compound	symmetry	case	method	remark	result
CoSc2VN4	#2	-	r2SCAN meta-GGA	-	formation enthalpy -1.33 eV/atom
Rb2KZrSeClF4	#44	-	diffusion Monte Carlo on cohesion (with LDA's fixed nodes, against r²SCAN)	-	change in cohesive energy on going from DFT to diffusion QMC 0.05 eV/atom
Sr7Cu4Tc6O21	P2/c	-	r²SCAN+U	-	computed bandgap energy 1.12 eV
Co6RhPt	Fm-3m	double counting: fixed, bands: r2scan, kelvin: 600	r²SCAN+DMFT at 600 K with a fixed double counting, paramagnetic	-	energy gap from paramagnetic DMFT 0.0 eV; DMFT long-time local moment along one axis in the paramagnetic state, maximum over sites 0.69 Bohr magnetons; largest instantaneous local magnetic moment along one axis from DMFT 1.60 Bohr magnetons
V2SiO6	#14	-	r²SCAN+U	-	formation enthalpy -2.65 eV/atom
Cr2Cu5Ga3	#123	-	r2SCAN meta-GGA	-	mass density 8.02 g/cc; energy above the convex hull of competing phases 69 meV per atom; cohesive energy (E_coh) 3.53 eV/atom; density of states at the Fermi level 0.32 per eV per atom
AgCuAl2S4	#82	-	r²SCAN, at 300 K with vibrations	-	r2SCAN volume at 300 K including vibrational effects 19.94 Å3/atom
Cu2NiTeO5	#12	-	r²SCAN+U	the magnetic order is undecided	net magnetic moment μ 0.00 μ_B/atom
Y3Sn	Pm-3m	-	r2SCAN meta-GGA	-	mass density 5.56 g/cc; energy above the convex hull of competing phases 113 meV per atom; cohesive energy (E_coh) 4.37 eV/atom; density of states at the Fermi level 0.63 per eV per atom
AlSiP	#156	-	r2SCAN meta-GGA	-	bulk modulus 91 GPa
Sr2WO4S	#127	-	r2SCAN meta-GGA	-	net magnetic moment μ 0.00 μ_B/atom
polar corundum gallium iron oxide	-	-	r²SCAN+U	-	cell volume per atom 9.9 Å3/atom
AuGaHfO3	#14	-	r²SCAN+rVV10	-	formation enthalpy -2.47 eV/atom
ScTi9N9	#2	-	r2SCAN meta-GGA	-	cell volume per atom 10.1 Å3/atom
Nb3SiC	#63	-	r2SCAN meta-GGA	-	mass density 7.35 g/cc; energy above the convex hull of competing phases -1 meV per atom; cohesive energy (E_coh) 7.03 eV/atom; density of states at the Fermi level 0.44 per eV per atom
Cr6Ga2GeCN2	Cmcm	-	PBEsol+DMFT at 600 K with a fixed double counting	-	share of the density of states projected onto magnetic ions at the poorer gap edge in dynamical mean-field theory (0 if there is no gap or a wide band sets it) 0.00 %
Cr3Ru13Si16	#146	-	r2SCAN meta-GGA	-	cell volume per atom 12.9 Å3/atom
TmFe2Te4	P-3m1	-	r2SCAN meta-GGA	-	formation enthalpy -0.55 eV/atom
Zn5N3	#164	-	r2SCAN meta-GGA	-	cell volume per atom 13.2 Å3/atom
LuFeCuGe2	#119	-	GGA-PBEsol	-	net magnetic moment μ 0.00 μ_B/atom
CaMgCu2As2	#166	-	derived from HSE06 under pressure (with r²SCAN's cells and pressures)	-	reduction in E_g,dir − E_g (HSE06) for a 1% increase in volume 59 meV
rubidium ferrite	#138	-	r²SCAN+U	-	net magnetic moment μ 0.00 μ_B/atom
SrAg5Bi3	#63	-	r2SCAN meta-GGA	-	net magnetic moment μ 0.00 μ_B/atom
Li6O2(O2)	#151	-	r2SCAN meta-GGA	-	mass density 1.94 g/cc; energy above the convex hull of competing phases 92 meV per atom; cohesive energy (E_coh) 3.79 eV/atom
Fe4Si7	#116	-	r2SCAN meta-GGA	-	maximum on-site magnetic moment 1.37 Bohr magnetons; magnetization 0.36 T; abs(P(E_F)) 100 %; min(E_non-FM) − E_FM 19 meV per magnetic atom
Sr2ZnO2(SeO4)	P21/c	-	r2SCAN meta-GGA	-	formation enthalpy -2.00 eV/atom
Cu2ZrRuO6	P21	-	r2SCAN meta-GGA	-	cell volume per atom 11.2 Å3/atom
FeCrN2	I-42d	-	r2SCAN meta-GGA	-	formation enthalpy -0.43 eV/atom
Cs4SnGe8	#8	-	r2SCAN meta-GGA	-	mass density 4.11 g/cc; energy above the convex hull of competing phases 4 meV per atom; cohesive energy (E_coh) 3.06 eV/atom
LiCaSb	#129	-	r2SCAN meta-GGA	-	net magnetic moment μ 0.00 μ_B/atom
NaGaTe2	#140	-	DD-RSH-CAM with spin-orbit coupling	-	computed DD-RSH-CAM E_g(min. direct) − E_g(fundamental) 0.25 eV
Ru2Ag3As5	C2/m	-	r²SCAN+rVV10	-	cell volume per atom 17.6 Å3/atom